First-principles data

SbAs<sub>3</sub>Se<sub>6</sub> (P2<sub>1</sub>) | LDA | magnetic moment 0.0 μB/atom
AlMoO<sub>4</sub> (Cmmm) | r2SCAN+U | magnetic moment 0.0 μB/atom
RuPdAl2 (Fm-3m) | r²SCAN | magnetic moment 0.0 μB/atom
MgBe<sub>2</sub>Sb<sub>2</sub> (P-3m1) | r²SCAN | magnetic moment 0.0 μB/atom
CoFeF<sub>6</sub> (P4/mmm) | r2SCAN+U | magnetic moment 0.0 μB/atom
Mn<sub>4</sub>AsCl<sub>5</sub> (Pmm2) | r2SCAN+U+rVV10 | magnetic moment 0.0 μB/atom
BaIr2P2 (P4/nmm) | r²SCAN | magnetic moment 0.0 μB/atom
AuTlP (C2/m) | r2SCAN+rVV10 | magnetic moment 0.0 μB/atom